formula & symmetry & functional & remark & mixing energy relative to CuHg$_2$GaS$_4$ and CuHg$_2$GaTe$_4$ in the I$\bar{4}$2m structure [meV per atom] \\
\hline
GaHg$_2$CuTe$_2$S$_2$ & C2 & PBEsol+D3(BJ) & doubtful: it includes the strain energy of another functional's geometry & 15.84 \\
CuHg2GaTe3S & Cm & PBEsol & - & 17.62 \\